We ran r2SCAN+rVV10 on a sheet of ScGe2SbS5 (two layers, parallel, S over Sc) (remark: doubtful) and found that its work function is 6.5 eV. When an atomically thin sheet of TaS2 (two layers, parallel, S over S) is calculated with r2SCAN+D3(BJ), the work function is 5.1 eV.